Formula  Method  Ge-L bond length in the reactant (L = leaving ligand, bound through H) [angstrom]  Overall Wiberg-Mayer bond order between the leaving ligand and the rest of the complex  Relaxed force constant of the cleaved bond, before cleavage [N/m]  q_Bader(LG), reactant (LG = leaving group) [e]  Electronic dissociation energy to unrelaxed fragments [kJ/mol]
gas-phase reaction GeHF3 → GeF3 + H  PBE0-D3(BJ)  1.507  0.88  300  -0.26  361
gas-phase reaction GeH3(NMe2) → GeH2(NMe2) + H  PBE0-D3(BJ)  1.542  0.91  250  -0.37  338